Computed values

When the reaction Zn-O-H* + InMe3 → Zn-O-InMe2* + CH4 (next cycle's ligand exchange; following O-H* + ZnMe2 → O-ZnMe* + CH4 and then O-ZnMe* + H2O → O-Zn(OH)* + CH4; the grafted Zn is bonded to one O and one OH of the surface) on α-cristobalite SiO2(101) with 4.9 single silanols per nm² (1.63 nm² cell) is calculated with HSE06-D3(BJ)//r2SCAN+rVV10 (remark: r2SCAN+rVV10 missed its lab check on barriers; a lower path may exist; other bonds change too), the reverse activation energy relative to the adsorbed products is 1.61 eV.